DFT results

| Crystal | Space group | Case | Theory | Remark | Result | measured |
|---|---|---|---|---|---|---|
| zinc-blende GaP | F-43m | - | GGA-PBEsol | doubtful | mean lattice thermal conductivity at 300 K 102.9 W/(m K); mean lattice thermal conductivity at 300 K with a single isotope of each element 115.2 W/(m K) | thermal conductivity 77 W/(m K) (zincblende, 298 K) |
| magnesium zinc potassium fluoride (MgZnK2F6) | Fm-3m | in the unit cell of MgZnTl2F6 | GGA-PBEsol | - | lowest optical phonon at the zone centre (negative if imaginary) 70.06 cm⁻¹; mean electronic relative permittivity 2.218; long-wavelength refractive index (mean over directions) 1.489; birefringence (extraordinary less ordinary index) 0.000 | - |
| tin germanide (SnGe) | P-3m1 | -0.8% (0001) biaxial strain | GFN1-xTB (tight binding) | - | energy relative to the unstrained cell 0.763 meV/atom; mean in-plane stress, positive in tension -0.621 GPa | - |
| Ta2Ti2C3 | R3m | - | HSE | - | calculated band gap 0.0 eV | - |